A-type lanthanum(III) oxide, Zr-vacancy pair (Zr_{La}–V_{O}), charge 0, spin 1/2, on the O site with 4 La at a mean 2.39 Å, about Cs symmetry, nucleus: La with 7 O at 2.37 to 2.88 Å, 3.62 Å from the atom with the most spin, mean of 2 alike by PBEsol on HSE06 geometries (remark: hardly checked against measurements for such a metal; this charge is never the stable one; the orbital term is left out, and may be large; the isotropic part lacks core polarization) => ¹³⁹La isotropic hyperfine coupling constant -7.22 MHz, lanthanum-139 axial hyperfine parameter b (with A∥ = a + 2b) 2.64 MHz